Computed values

[r2SCAN meta-GGA] Na2MnUSe4 (P2/m): conduction-band effective mass along b = 2.7 m₀, electron effective mass m_e* along the a direction = 2.9 m₀
[r2SCAN+U] FeTi(PO4)2 (P1): electron effective mass at 5° from [111] = 28 m₀
[r2SCAN meta-GGA] Pb2RbF5 (Immm, No. 71): electron effective mass m_e* along the a direction = 0.67 m₀, conduction-band effective mass along b = 0.69 m₀, m_e* along c = 0.71 m₀
[r2SCAN+rVV10] ScHo2Tl3S6 (C2/m, No. 12): m_e* (9° from c*) = 0.81 m₀, conduction-band effective mass at 9° from the a axis = 1.0 m₀, conduction-band effective mass along b = 1.1 m₀
[r2SCAN+rVV10] PuMnRbSe3 (P2_1/m, No. 11): conduction-band effective mass along b = 5.2 m₀
[r2SCAN+rVV10] KICl4 (I4/mcm, No. 140): ab-plane effective electron mass = 1.7 m₀, m_e* along c = 0.60 m₀
[r2SCAN meta-GGA] Sr2BN2Cl (Pnma, No. 62): conduction-band effective mass along b = 0.38 m₀, electron effective mass m_e* along the a direction = 0.45 m₀, m_e* along c = 0.48 m₀
[r2SCAN+rVV10] HgPtRb2H6 (P-3m1, No. 164): ab-plane effective electron mass = 0.72 m₀, m_e* along c = 0.77 m₀
[r2SCAN meta-GGA] LaYO2CN2 (P3m1, No. 156): ab-plane effective electron mass = 1.3 m₀, m_e* along c = 7.9 m₀